Computed values

Be2TeSe [I-42d] by DFT (r2SCAN) → hole mass (in the ab plane) 0.60 m_e, hole mass (along c) 0.55 m_e
Rb3NaCr2Cl9 [P-3m1] by r²SCAN+U+rVV10 → hole mass (in the ab plane) 1.9 m_e, hole mass (along c) 2.2 m_e
Sr2GeO4 [Pnma] by DFT (r2SCAN) → hole mass (along b) 2.6 m_e, hole mass (along a) 4.9 m_e, hole mass (along c) 7.2 m_e
C13H15F3N2OS [P21, No. 4] by r²SCAN+rVV10 → hole mass (normal to the bc plane) 9.7 m_e, hole mass (along b) 12 m_e
Rb2GeW3O12 [C2, No. 5] by DFT (r2SCAN) → hole mass (at 16° from a) 1.6 m_e, hole mass (at 16° from the normal to the ab plane) 3.5 m_e, hole mass (along b) 4.4 m_e
KPbInCl6 [P-31c, No. 163] by r²SCAN+rVV10 → hole mass (in the ab plane) 14 m_e, hole mass (along c) 18 m_e
K2MoBr4F2 [Fmmm, No. 69] by r²SCAN+U+rVV10 → hole mass (along a) 5.1 m_e, hole mass (along b) 41 m_e, hole mass (along c) 48 m_e
ZrVO4F [C2/m, No. 12] by DFT (r2SCAN) → hole mass (at 8° from c) 3.5 m_e, hole mass (at 8° from the normal to the bc plane) 8.9 m_e
Ni3O4 [Cmmm, No. 65] by r²SCAN+U → hole mass (along b) 1.6 m_e, hole mass (along a) 2.3 m_e, hole mass (along c) 2.5 m_e
C5H6ClCrNO3 [Cc, No. 9] by r²SCAN+rVV10 → hole mass (at 11° from [10−1]) 15 m_e, hole mass (along b) 32 m_e, hole mass (at 21° from [101]) 33 m_e
Sr2TaVO6 [I4/m, No. 87] by r²SCAN+U → hole mass (in the ab plane) 7.0 m_e, hole mass (along c) 9.3 m_e
EuLuCuTe3 [Cmcm, No. 63] by r²SCAN+rVV10 → hole mass (along a) 7.3 m_e, hole mass (along c) 33 m_e, hole mass (along b) 33 m_e
YNiF5 [C2/c] by r²SCAN+U → hole mass (at 19° from a) 22 m_e
Ca3Be2TiSi2As6O20 [P-3c1, No. 165] by DFT (r2SCAN) → hole mass (in the ab plane) 7.0 m_e, hole mass (along c) 0.85 m_e
Y2VO5 [C2/c] by r²SCAN+U → hole mass (along b) 6.6 m_e, hole mass (at 13° from the normal to the bc plane) 8.8 m_e, hole mass (at 13° from c) 43 m_e
osmium sesquisilicide [Pbcn, No. 60] by DFT (r2SCAN) → hole mass (along b) 0.21 m_e, hole mass (along a) 0.72 m_e, hole mass (along c) 0.76 m_e
Li2CeMnS4 [Imma, No. 74] by DFT (r2SCAN) → hole mass (along a) 0.53 m_e, hole mass (along b) 0.89 m_e
CaSnSiS4 [P21/m, No. 11] by r²SCAN+rVV10 → hole mass (along b) 0.59 m_e, hole mass (at 10° from the normal to the ab plane) 0.70 m_e, hole mass (at 10° from a) 0.91 m_e
CsSrBr3 [Pnma] by r²SCAN+rVV10 → hole mass (along b) 4.8 m_e, hole mass (along c) 7.1 m_e, hole mass (along a) 8.6 m_e
RbBaScSi3O9 [P21/c, No. 14] by DFT (r2SCAN) → hole mass (at 7° from a) 7.7 m_e, hole mass (at 7° from the normal to the ab plane) 16 m_e, hole mass (along b) 25 m_e
TlSrSBr [R3m, No. 160] by r²SCAN+rVV10 → hole mass (in the ab plane) 1.3 m_e, hole mass (along c) 0.45 m_e
BN2S2OF7 [P21/m] by r²SCAN+rVV10 → hole mass (at 3° from [101]) 11 m_e, hole mass (along b) 14 m_e
CuFe(PO4)2 [P21/m, No. 11] by r²SCAN+U → hole mass (along b) 2.7 m_e
NaTaN2 [R-3m] by DFT (r2SCAN) → hole mass (in the ab plane) 0.30 m_e, hole mass (along c) 16 m_e